## VNiPt [Ama2], (100) surface
r2SCAN meta-GGA results
surface energy: 2.1 J/m2

## CaRh2Ga2 [I4/mmm], (105) surface
r2SCAN meta-GGA results
surface energy: 1.3 J/m2

## ordered LiBa₀.₅Sr₀.₅P(211) slab [Pnnm]
r2SCAN meta-GGA results
surface energy: 0.7 J/m2

## VNi₅(001) slab [P2/m]
r2SCAN meta-GGA results
surface energy: 2.0 J/m2

## LiLa4Cu3O4Se4 [P-42m], (113) surface
r2SCAN meta-GGA results
surface energy: 0.8 J/m2

## ScTiAl₄(311) slab [F4̄3m]
r2SCAN meta-GGA results
surface energy: 1.5 J/m2

## Al2Si2O7 [P-31m], (11-21) surface
r2SCAN meta-GGA results
surface energy: 1.5 J/m2

## Y4BiS2 [Cmcm], (001) surface
r2SCAN+rVV10 results
surface energy: 1.2 J/m2

## ZnCo₂F₆(100) slab [P4₂/mnm]
r2SCAN meta-GGA results
surface energy: 0.7 J/m2

## LiZn6Mo16TcO56 [P1], (010) surface
r2SCAN meta-GGA results
surface energy: 0.2 J/m2

## AcRh₂Si₂(100) slab [P2₁/c]
r2SCAN meta-GGA results
surface energy: 1.5 J/m2

## SrNiO₂(101̄0) slab [R3̄], spin polarization neglected
r2SCAN meta-GGA results
remark: perhaps lowered by a distortion
surface energy: 0.9 J/m2

## BaB₆(100) slab [Pm3̄m]
r2SCAN+rVV10 results
surface energy: 2.7 J/m2

## In₄SnS₈(022̄1) slab [R3m]
r2SCAN+rVV10 results
surface energy: 0.5 J/m2

## LiMgGaP₂(011) slab [Fdd2]
r2SCAN meta-GGA results
surface energy: 0.7 J/m2

## EuHg₇Zn₈Se₈S₈(011̄5) slab [R3m]
r2SCAN meta-GGA results
surface energy: 0.4 J/m2